Simulation summary

barite-type potassium perchlorate | r2SCAN | rms displacement at 298 K (K, a) 0.151 Å | rms displacement at 298 K (K, b) 0.192 Å | rms displacement at 298 K (K, c) 0.162 Å | rms displacement at 298 K (Cl, a) 0.139 Å | rms displacement at 298 K (Cl, b) 0.152 Å | rms displacement at 298 K (Cl, c) 0.132 Å
chalcopyrite beryllium silicon nitride | r2SCAN | rms displacement at 298 K (Be, c) 0.065 Å | rms displacement at 298 K (Be, perpendicular to c) 0.064 Å | rms displacement at 298 K (Si, c) 0.046 Å | rms displacement at 298 K (Si, perpendicular to c) 0.048 Å | rms displacement at 298 K (N, c) 0.053 Å | rms displacement at 298 K (N, perpendicular to c) 0.053 Å
BaTe₃O₇ [P2₁/c, monoclinic] | r2SCAN | rms displacement at 298 K (O, a) 0.131 Å | rms displacement at 298 K (O, b) 0.121 Å | rms displacement at 298 K (O, c) 0.126 Å
LaIr₂B₂C [I4/mmm, tetragonal] | r2SCAN | rms displacement at 298 K (La, c) 0.075 Å | rms displacement at 298 K (La, perpendicular to c) 0.070 Å | rms displacement at 298 K (Ir, c) 0.059 Å | rms displacement at 298 K (Ir, perpendicular to c) 0.056 Å | rms displacement at 298 K (B, c) 0.068 Å | rms displacement at 298 K (B, perpendicular to c) 0.078 Å
MgCoSiO4 [Pnma] | r2SCAN+U | rms displacement at 298 K (Si, a) 0.063 Å | rms displacement at 298 K (Si, b) 0.063 Å | rms displacement at 298 K (Si, c) 0.054 Å | rms displacement at 298 K (O, a) 0.077 Å | rms displacement at 298 K (O, b) 0.075 Å | rms displacement at 298 K (O, c) 0.068 Å
Rb₂Se₂O₇ [C2/c, monoclinic] | r2SCAN | rms displacement at 298 K (Rb, a) 0.166 Å | rms displacement at 298 K (Rb, b) 0.169 Å | rms displacement at 298 K (Rb, c) 0.150 Å | rms displacement at 298 K (Se, a) 0.132 Å | rms displacement at 298 K (Se, b) 0.139 Å | rms displacement at 298 K (Se, c) 0.137 Å
AlSiAsS [P3m1, trigonal] | r2SCAN+rVV10 | rms displacement at 298 K (S, c) 0.127 Å | rms displacement at 298 K (S, perpendicular to c) 0.092 Å
inverse spinel zinc orthostannate [Imma, orthorhombic] | r2SCAN | rms displacement at 298 K (Zn, a) 0.079 Å | rms displacement at 298 K (Zn, b) 0.077 Å | rms displacement at 298 K (Zn, c) 0.080 Å | rms displacement at 298 K (Sn, a) 0.068 Å | rms displacement at 298 K (Sn, b) 0.053 Å | rms displacement at 298 K (Sn, c) 0.061 Å
BaCa2(CO3)2F2 [Cmcm] | r2SCAN | rms displacement at 298 K (F, a) 0.093 Å | rms displacement at 298 K (F, b) 0.105 Å | rms displacement at 298 K (F, c) 0.130 Å
CaRhF₆ [R3̄, rhombohedral] | r2SCAN | rms displacement at 298 K (Ca, c) 0.126 Å | rms displacement at 298 K (Ca, perpendicular to c) 0.148 Å | rms displacement at 298 K (Rh, c) 0.108 Å | rms displacement at 298 K (Rh, perpendicular to c) 0.124 Å | rms displacement at 298 K (F, c) 0.167 Å | rms displacement at 298 K (F, perpendicular to c) 0.167 Å
Ag₂MgSiS₄ [I4̄2m, tetragonal] | r2SCAN | rms displacement at 298 K (Ag, c) 0.146 Å | rms displacement at 298 K (Ag, perpendicular to c) 0.195 Å | rms displacement at 298 K (Mg, c) 0.140 Å | rms displacement at 298 K (Mg, perpendicular to c) 0.120 Å | rms displacement at 298 K (Si, c) 0.102 Å | rms displacement at 298 K (Si, perpendicular to c) 0.097 Å
ordered Mg₀.₂₅Cd₀.₅Zn₀.₂₅O [Imma, orthorhombic] | r2SCAN | rms displacement at 298 K (Mg, a) 0.077 Å | rms displacement at 298 K (Mg, b) 0.075 Å | rms displacement at 298 K (Mg, c) 0.077 Å | rms displacement at 298 K (Cd, a) 0.073 Å | rms displacement at 298 K (Cd, b) 0.072 Å | rms displacement at 298 K (Cd, c) 0.072 Å
BiAlS₃ [P2₁/c, monoclinic] | r2SCAN+rVV10 | rms displacement at 298 K (S, a) 0.108 Å | rms displacement at 298 K (S, b) 0.099 Å | rms displacement at 298 K (S, c) 0.133 Å
silver orthophosphate [R3c, rhombohedral] | r2SCAN | rms displacement at 298 K (Ag, c) 0.169 Å | rms displacement at 298 K (Ag, perpendicular to c) 0.163 Å | rms displacement at 298 K (P, c) 0.121 Å | rms displacement at 298 K (P, perpendicular to c) 0.114 Å | rms displacement at 298 K (O, c) 0.157 Å | rms displacement at 298 K (O, perpendicular to c) 0.143 Å
MgZnCoF6 [P-31c] | r2SCAN+U | rms displacement at 298 K (Mg, c) 0.078 Å | rms displacement at 298 K (Mg, perpendicular to c) 0.080 Å | rms displacement at 298 K (Zn, c) 0.097 Å | rms displacement at 298 K (Zn, perpendicular to c) 0.077 Å | rms displacement at 298 K (Co, c) 0.096 Å | rms displacement at 298 K (Co, perpendicular to c) 0.074 Å
La₅InS₈ [I4̄, tetragonal] | r2SCAN | rms displacement at 298 K (La, c) 0.088 Å | rms displacement at 298 K (La, perpendicular to c) 0.095 Å | rms displacement at 298 K (In, c) 0.141 Å | rms displacement at 298 K (In, perpendicular to c) 0.131 Å | rms displacement at 298 K (S, c) 0.093 Å | rms displacement at 298 K (S, perpendicular to c) 0.103 Å
chalcopyrite magnesium germanium phosphide | r2SCAN | rms displacement at 298 K (Mg, c) 0.116 Å | rms displacement at 298 K (Mg, perpendicular to c) 0.103 Å | rms displacement at 298 K (Ge, c) 0.085 Å | rms displacement at 298 K (Ge, perpendicular to c) 0.087 Å | rms displacement at 298 K (P, c) 0.096 Å | rms displacement at 298 K (P, perpendicular to c) 0.089 Å
BaMnGe [P4/nmm, tetragonal] | r2SCAN | rms displacement at 298 K (Ba, c) 0.113 Å | rms displacement at 298 K (Ba, perpendicular to c) 0.102 Å | rms displacement at 298 K (Mn, c) 0.104 Å | rms displacement at 298 K (Mn, perpendicular to c) 0.103 Å | rms displacement at 298 K (Ge, c) 0.115 Å | rms displacement at 298 K (Ge, perpendicular to c) 0.091 Å
gamma-alane | r2SCAN | rms displacement at 298 K (Al, a) 0.090 Å | rms displacement at 298 K (Al, b) 0.096 Å | rms displacement at 298 K (Al, c) 0.088 Å | rms displacement at 298 K (H, a) 0.164 Å | rms displacement at 298 K (H, b) 0.173 Å | rms displacement at 298 K (H, c) 0.168 Å
ZnBeS₂ [I4̄2d, tetragonal] | r2SCAN | rms displacement at 298 K (Zn, c) 0.096 Å | rms displacement at 298 K (Zn, perpendicular to c) 0.091 Å | rms displacement at 298 K (Be, c) 0.091 Å | rms displacement at 298 K (Be, perpendicular to c) 0.091 Å | rms displacement at 298 K (S, c) 0.080 Å | rms displacement at 298 K (S, perpendicular to c) 0.078 Å
NdGaO3 [Pnma] | r2SCAN | rms displacement at 298 K (Nd, a) 0.069 Å | rms displacement at 298 K (Nd, b) 0.065 Å | rms displacement at 298 K (Nd, c) 0.067 Å | rms displacement at 298 K (Ga, a) 0.060 Å | rms displacement at 298 K (Ga, b) 0.058 Å | rms displacement at 298 K (Ga, c) 0.059 Å
Cs2MgH4 [I4/mmm] | r2SCAN | rms displacement at 298 K (Cs, c) 0.139 Å | rms displacement at 298 K (Cs, perpendicular to c) 0.136 Å | rms displacement at 298 K (Mg, c) 0.120 Å | rms displacement at 298 K (Mg, perpendicular to c) 0.130 Å | rms displacement at 298 K (H, c) 0.177 Å | rms displacement at 298 K (H, perpendicular to c) 0.181 Å
SrNi₁₂B₆ [R3̄m, rhombohedral] | r2SCAN | rms displacement at 298 K (Sr, c) 0.075 Å | rms displacement at 298 K (Sr, perpendicular to c) 0.078 Å | rms displacement at 298 K (Ni, c) 0.062 Å | rms displacement at 298 K (Ni, perpendicular to c) 0.065 Å | rms displacement at 298 K (B, c) 0.079 Å | rms displacement at 298 K (B, perpendicular to c) 0.075 Å
double perovskite Sr₂LaBiO₆ | r2SCAN | rms displacement at 298 K (Sr, a) 0.094 Å | rms displacement at 298 K (Sr, b) 0.088 Å | rms displacement at 298 K (Sr, c) 0.098 Å | rms displacement at 298 K (La, a) 0.076 Å | rms displacement at 298 K (La, b) 0.072 Å | rms displacement at 298 K (La, c) 0.079 Å
BiPdSbO6 [P312] | r2SCAN | rms displacement at 298 K (O, c) 0.091 Å | rms displacement at 298 K (O, perpendicular to c) 0.083 Å
Sc₃AsTe₃ [P6₃/m, hexagonal] | r2SCAN+rVV10 | rms displacement at 298 K (Sc, c) 0.092 Å | rms displacement at 298 K (Sc, perpendicular to c) 0.095 Å | rms displacement at 298 K (As, c) 0.073 Å | rms displacement at 298 K (As, perpendicular to c) 0.090 Å | rms displacement at 298 K (Te, c) 0.092 Å | rms displacement at 298 K (Te, perpendicular to c) 0.098 Å
NbS₂F₂ [P1̄, triclinic] | r2SCAN+rVV10 | rms displacement at 298 K (Nb, a) 0.075 Å | rms displacement at 298 K (Nb, b) 0.067 Å | rms displacement at 298 K (Nb, c) 0.090 Å | rms displacement at 298 K (S, a) 0.102 Å | rms displacement at 298 K (S, b) 0.096 Å | rms displacement at 298 K (S, c) 0.108 Å
Tb₂SiO₄Se [Pbcm, orthorhombic] | r2SCAN | rms displacement at 298 K (Tb, a) 0.070 Å | rms displacement at 298 K (Tb, b) 0.069 Å | rms displacement at 298 K (Tb, c) 0.081 Å | rms displacement at 298 K (Si, a) 0.057 Å | rms displacement at 298 K (Si, b) 0.062 Å | rms displacement at 298 K (Si, c) 0.061 Å
BaPd [Cmcm, orthorhombic] | r2SCAN | rms displacement at 298 K (Ba, a) 0.124 Å | rms displacement at 298 K (Ba, b) 0.125 Å | rms displacement at 298 K (Ba, c) 0.127 Å | rms displacement at 298 K (Pd, a) 0.141 Å | rms displacement at 298 K (Pd, b) 0.153 Å | rms displacement at 298 K (Pd, c) 0.138 Å
CuMnTe₄O₁₀ [P4₂/nbc, tetragonal] | r2SCAN+U | rms displacement at 298 K (O, c) 0.086 Å | rms displacement at 298 K (O, perpendicular to c) 0.122 Å
Ca₃Mn₂O₇ [Cmc2₁, orthorhombic] | r2SCAN+U | rms displacement at 298 K (O, a) 0.081 Å | rms displacement at 298 K (O, b) 0.079 Å | rms displacement at 298 K (O, c) 0.082 Å
copper germanium sulfide [Cmc2₁, orthorhombic] | r2SCAN | rms displacement at 298 K (S, a) 0.090 Å | rms displacement at 298 K (S, b) 0.090 Å | rms displacement at 298 K (S, c) 0.091 Å